DFT results

compound, space group, theory, remark, result
AlLaTe3, C2/m, r2SCAN+rVV10, -, band gap pressure coefficient -49.9 meV/GPa; calculated change in band gap per unit volumetric strain 2.07 eV; calculated logarithmic volume derivative of the minimum direct bandgap 2.11 eV; inverse volume compressibility 41.5 GPa
Bi6ZnO20As4, P1, DFT-r2SCAN, -, band gap pressure coefficient 21.9 meV/GPa; calculated change in band gap per unit volumetric strain -1.21 eV; calculated logarithmic volume derivative of the minimum direct bandgap -1.08 eV; inverse volume compressibility 55.2 GPa
CaBr2·4H2O, P-1, r2SCAN+rVV10, -, band gap pressure coefficient 124 meV/GPa; calculated change in band gap per unit volumetric strain -3.36 eV; calculated logarithmic volume derivative of the minimum direct bandgap -3.36 eV; inverse volume compressibility 27.1 GPa
cubic double perovskite Sr2MnWO6, Fm-3m, r2SCAN+U, -, band gap pressure coefficient -51.9 meV/GPa; calculated change in band gap per unit volumetric strain 7.41 eV; calculated logarithmic volume derivative of the minimum direct bandgap 7.41 eV; volume scaling exponent of the magnetic moment 0.12; inverse volume compressibility 143 GPa
SbCl2F5, P-1, r2SCAN+rVV10, -, band gap pressure coefficient 58.4 meV/GPa; calculated change in band gap per unit volumetric strain -0.64 eV; calculated logarithmic volume derivative of the minimum direct bandgap -1.12 eV; inverse volume compressibility 10.9 GPa
Rb2S5, P212121, r2SCAN+rVV10, -, band gap pressure coefficient -18.4 meV/GPa; calculated change in band gap per unit volumetric strain 0.30 eV; calculated logarithmic volume derivative of the minimum direct bandgap 0.54 eV; inverse volume compressibility 16.1 GPa
MnKBr3, Pnma, r2SCAN+U+rVV10, -, band gap pressure coefficient -90.8 meV/GPa; calculated change in band gap per unit volumetric strain 2.23 eV; calculated logarithmic volume derivative of the minimum direct bandgap 1.90 eV; volume scaling exponent of the magnetic moment 0.01; inverse volume compressibility 24.5 GPa
KCuAlF6, Pnma, DFT-r2SCAN, -, band gap pressure coefficient 18.4 meV/GPa; calculated change in band gap per unit volumetric strain -0.99 eV; calculated logarithmic volume derivative of the minimum direct bandgap -0.99 eV; volume scaling exponent of the magnetic moment -0.02; inverse volume compressibility 53.9 GPa
dithallium tritelluride (Tl2Te3), Cc, r2SCAN+rVV10, -, band gap pressure coefficient -104 meV/GPa; calculated change in band gap per unit volumetric strain 2.29 eV; calculated logarithmic volume derivative of the minimum direct bandgap 0.60 eV; inverse volume compressibility 22.1 GPa
IrTlLi6O6, R-3m, DFT-r2SCAN, -, band gap pressure coefficient -6.9 meV/GPa; calculated change in band gap per unit volumetric strain 0.71 eV; calculated logarithmic volume derivative of the minimum direct bandgap 0.83 eV; volume scaling exponent of the magnetic moment 0.21; inverse volume compressibility 103 GPa
Ag2SrSiSeS3, P1, DFT-r2SCAN, -, band gap pressure coefficient -21.7 meV/GPa; calculated change in band gap per unit volumetric strain 0.98 eV; calculated logarithmic volume derivative of the minimum direct bandgap 1.96 eV; inverse volume compressibility 44.9 GPa
Se2F, P1, r2SCAN+rVV10, -, band gap pressure coefficient -58.3 meV/GPa; calculated change in band gap per unit volumetric strain 0.98 eV; calculated logarithmic volume derivative of the minimum direct bandgap 0.81 eV; inverse volume compressibility 16.7 GPa
C7H14INaO6, C2221, r2SCAN+rVV10, -, band gap pressure coefficient 287 meV/GPa; calculated change in band gap per unit volumetric strain -3.22 eV; calculated logarithmic volume derivative of the minimum direct bandgap -3.32 eV; inverse volume compressibility 11.2 GPa
NbYSrBaO6, P-1, DFT-r2SCAN, -, band gap pressure coefficient 20.0 meV/GPa; calculated change in band gap per unit volumetric strain -2.90 eV; calculated logarithmic volume derivative of the minimum direct bandgap -3.01 eV; inverse volume compressibility 145 GPa
Pt3CoO6, Cmmm, r2SCAN+U, -, band gap pressure coefficient 11.6 meV/GPa; calculated change in band gap per unit volumetric strain -2.56 eV; calculated logarithmic volume derivative of the minimum direct bandgap -2.58 eV; volume scaling exponent of the magnetic moment 0.01; inverse volume compressibility 221 GPa
fluoranil (C6O2F4), P21/c, r2SCAN+rVV10, -, band gap pressure coefficient -61.8 meV/GPa; calculated change in band gap per unit volumetric strain 0.92 eV; calculated logarithmic volume derivative of the minimum direct bandgap 0.82 eV; inverse volume compressibility 14.9 GPa
BaRb2O2, P21/c, r2SCAN+rVV10, -, band gap pressure coefficient 192 meV/GPa; calculated change in band gap per unit volumetric strain -4.80 eV; calculated logarithmic volume derivative of the minimum direct bandgap -4.98 eV; inverse volume compressibility 25.0 GPa
ordered In0.5Ga0.5S, C2/c, r2SCAN+rVV10, -, band gap pressure coefficient -175 meV/GPa; calculated change in band gap per unit volumetric strain 4.13 eV; calculated logarithmic volume derivative of the minimum direct bandgap 6.67 eV; inverse volume compressibility 23.7 GPa
Ga2NiTeO6, C2/c, r2SCAN+U, -, band gap pressure coefficient 12.2 meV/GPa; calculated change in band gap per unit volumetric strain -1.35 eV; calculated logarithmic volume derivative of the minimum direct bandgap -2.05 eV; volume scaling exponent of the magnetic moment 0.00; inverse volume compressibility 110 GPa
ordered Ca2Ge0.5Si0.5, R-3m, DFT-r2SCAN, -, band gap pressure coefficient -29.0 meV/GPa; calculated change in band gap per unit volumetric strain 1.12 eV; calculated logarithmic volume derivative of the minimum direct bandgap 1.13 eV; inverse volume compressibility 38.6 GPa
RhFeTeO6, P42nm, r2SCAN+U, -, band gap pressure coefficient 22.6 meV/GPa; calculated change in band gap per unit volumetric strain -4.87 eV; calculated logarithmic volume derivative of the minimum direct bandgap -4.87 eV; volume scaling exponent of the magnetic moment 0.06; inverse volume compressibility 216 GPa
Ba3Sb2S7, C2/c, r2SCAN+rVV10, -, band gap pressure coefficient -41.9 meV/GPa; calculated change in band gap per unit volumetric strain 1.21 eV; calculated logarithmic volume derivative of the minimum direct bandgap 1.20 eV; inverse volume compressibility 28.9 GPa
TiPr2O5, Pnma, DFT-r2SCAN, 4f levels left out, band gap pressure coefficient 11.4 meV/GPa; calculated change in band gap per unit volumetric strain -1.51 eV; calculated logarithmic volume derivative of the minimum direct bandgap -1.59 eV; inverse volume compressibility 133 GPa
strontium oxychloride (Sr4OCl6), P63mc, r2SCAN+rVV10, -, band gap pressure coefficient 91.0 meV/GPa; calculated change in band gap per unit volumetric strain -3.78 eV; calculated logarithmic volume derivative of the minimum direct bandgap -3.98 eV; inverse volume compressibility 41.5 GPa